Calculated properties

According to r²SCAN, In2BaTe4 (Cccm, No. 66) (temperature: 300) has a largest eigenvalue of κ_lat (r2SCAN, phonon BTE, T = 300 K) of 1.79 W/m-K, an average LTC at room temperature excluding isotope scattering, from r2SCAN Boltzmann transport calculations of 1.26 W/m-K, a τ_4ph⁻¹/τ_tot⁻¹ for heat-carrying modes (r2SCAN-BTE, T = 300 K) of 9 %, a phonon mean free path at 50% cumulative lattice thermal conductivity at room temperature (BTE, r2SCAN) of 25.2 nm, a lattice contribution to the thermal conductivity along a at room temperature (Boltzmann transport, r2SCAN functional) of 1.79 W/m-K and a b-axis lattice thermal conductivity at room temperature from the Boltzmann transport equation with r2SCAN of 0.98 W/m-K.